We ran r²SCAN with the RPA's correction on a neutral vacancy on the vanadium sublattice (v_V) in VFeSb (F-43m) and found that its RPA-corrected vanadium vacancy formation energy is 2.11 eV.